Simulation summary

Ta₈Mo in I4/mmm, No. 139; r²SCAN; average volume per atom: 17.7 Å3/atom